Simulation summary

Crystal  Symmetry  Theory  Remark  Result
Ta2V3Os  R-3m  DFT-r2SCAN  -  E$_{form}$ -0.4 eV per atom
rubidium hydride (RbH)  Cmcm  DFT-HSE06  -  net spin moment 0.0 μ_B/atom
CaSn$_{2}$Cl$_{6}$  P$\bar{3}$1m  DFT-r2SCAN  -  mean atomic volume 31 Å³ per atom
RaPdH2  P4/mmm  r²SCAN+rVV10  -  calculated density 8.60 g cm⁻³; energy relative to competing phases 50 meV/atom; E$_{coh}$ 3.18 eV per atom; density of states at the Fermi level 0.19 per eV per atom
strontium magnesium fluoride (SrMgF$_{4}$)  Cmc2$_{1}$  DFT-r2SCAN  -  largest squared coupling factor of the longitudinal thickness mode 6.6 %; e$_{33}$,max 0.87 C/m²; largest thin-film transverse piezoelectric coefficient e31,f 1.72 C/m²; maximum energy harvesting figure of merit e$_{31}$,f²/ε 21.8 GPa; hydrostatic piezoelectric strain constant 2.1 pC/N; minimum principal converse piezoelectric coefficient d with the field along the polar axis -2.1 pC/N
CsRbBr$_{5}$Cl  Pmn2$_{1}$  r²SCAN+rVV10  -  mean atomic volume 35 Å³ per atom
KAlTe$_{2}$  I4/mcm  r²SCAN+rVV10  without LO-TO splitting  highest optical phonon frequency at Γ 345 cm⁻¹
PaRuSn  P-62m  DFT-r2SCAN  -  net spin moment 0.0 μ_B/atom
Li2AuSb  R3m  r²SCAN+rVV10  -  theoretical band gap 0.0 eV
A15 Nb3Pb  Pm-3n  DFT-r2SCAN  -  calculated density 10.53 g cm⁻³; density of states at the Fermi level 1.61 per eV per atom
CaMnZnP$_{2}$  P2/m  DFT-r2SCAN  -  highest hole effective mass in any crystal direction 2.63 m₀; energy separation to the next band at the valence band maximum 0.11 eV; minimum CB to CB+1 separation ΔE$_{min}$ around the CBM 0.00 eV; smallest energy separation to the next band among states near the valence band maximum 0.03 eV
KNi$_{2}$Se$_{2}$  I4/mmm  r²SCAN+rVV10  -  width of the transparency window above the lowest plasmon 0.67 eV; width of the spectral range with hyperbolic behavior 0.23 eV; C* 12; CIELAB lightness 62; redness (a*) -5; b* value -11